First-principles data

Task: estimate the RPBE//r2SCAN+rVV10 result for the reaction MgCp2 → Mg(C5H5)* + C5H5* (dissociative adsorption) on bare Si(100)-p(2×2), buckled-dimer reconstruction (surface supercell of 1.18 nm²) (remark: not checked against measurements).
Answer: reactant adsorption energy (negative if bound) 0.08 eV, reaction energy ΔE, separated reactants → product -0.27 eV and energy of the product at the best site found, relative to the separated reactants -0.69 eV

Q: What does RPBE//r2SCAN+rVV10 give for the reaction O-SiMe(OMe)2* + H2O → O-SiMe(OH)(OMe)* + MeOH (co-reactant's ligand exchange; following O-H* + SiMe(OMe)3 → O-SiMe(OMe)2* + MeOH; the grafted Si is bonded to one O of the surface) on amorphous SiO2 with 4.1 OH per nm² (1.45 nm² cell) (remark: not checked against measurements; one patch of a glass that a learned potential made)?
A: The reactant adsorption energy (negative if bound) is -0.08 eV, the reaction energy from separated reactants to separated products is 0.12 eV, the best-site reaction energy including product desorption, from separated reactants to separated products (best of the sites found) is -0.11 eV, the reaction energy excluding product desorption (separated reactants to adsorbed products) is 0.14 eV and the desorption energy E_des (gaseous product) is -0.02 eV.